First-principles data

Formula; System; Functional; Remark; Initial-state In 1s binding-energy shift (relative to its element's mean in the defect-free film) [eV]; Initial-state In 1s binding-energy shift (relative to the same atom without the defect) [eV]
low-density amorphous InGaZnO₄ (4.75 g/cm³); "In atom (bonded to 6 O; 2.53 Å from the defect) at interstitial H (charge +1; as a hydroxyl; nearest metals In at 2.5 Å, In at 2.6 Å, In at 2.7 Å, Zn at 2.9 Å and Ga at 3.2 Å)"; DFT (r2SCAN); "not checked against measurements; a learned potential made the glass; without the cell's charged background, about 0.2 eV higher per unit of positive charge; with the core hole its sign may differ"; 0.29; 0.46